* pristine (010) facet of Pnma NiSi (smallest lattice constant b), surface Ni atom (bonded to H and 4 Si, and to Si of the adsorbate; 0.2 Å above the adsorbate-free surface's top heavy atom; one of 2 alike) beside intact adsorbed trisilylamine, coverage 0.89 per nm²: r2SCAN ΔSCF on r2SCAN+rVV10 geometries (remark: its lab check passed, but had no case like this; the thin slab distorts; the surface is metastable, as it has a lower form; partly dissociated, with a bond stretched by over 18%; at best metastable, as a reacted form is lower) Ni 2p3/2 CLS relative to the substrate component 0.02 eV, initial-state part of BE(Ni 2p3/2) − BE(substrate Ni 2p3/2) -0.08 eV, Ni 2p3/2 core-level shift from the substrate line (final-state part only) 0.10 eV